[PBE] ordered Al₀.₅Ga₀.₅N [Pmc2₁, No. 26] (remark: doubtful: it includes the strain energy of another functional's geometry): energy of mixing from GaN and AlN in the P63mc structure = 0.508 meV/atom
[PBE+D3(BJ)] ordered Al₀.₁₂₅Ga₀.₈₇₅N [P3m1, No. 156] (remark: doubtful: it includes the strain energy of another functional's geometry): energy of mixing from GaN and AlN in the P63mc structure = 1.493 meV/atom